DFT results

MoMg2O5 (space group C2/c) by r²SCAN → net moment 0.00 μB per atom